Computed values

- CdZn3S2Te2 (Pm): HSE computed minimum vertical band gap 1.321 eV
- Ag1 Ga1 Ge1 S3 Se1 (P1), lattice parameters set to NaGaGeSeS₃ values: r2SCANh computed minimum vertical band gap 2.685 eV
- Br1 Ca1 Cl5 Mg1 Tl2 (P1), at p = 2 GPa: GGA-PBEsol computed minimum vertical band gap 3.519 eV
- As1 Au2 Rb1 Se4 (I222), at p = 1.5 GPa: HSE computed minimum vertical band gap 1.279 eV
- Ag3 Hf1 K1 Se4 (P4̄3m): GAM computed minimum vertical band gap 1.868 eV
- Cd4Hg2S3TeSe2 (Cm), -1.2% biaxial strain in the (001) plane: HSE computed minimum vertical band gap 0.684 eV
- Al3 Cu1 Ga1 In1 O8 (R3m): PBEsol0 computed minimum vertical band gap 2.301 eV
- Cd1 S2 Se1 Zn2 (C222), biaxially strained by +0.5% in the (001) plane: GLLB-SC computed minimum vertical band gap 1.651 eV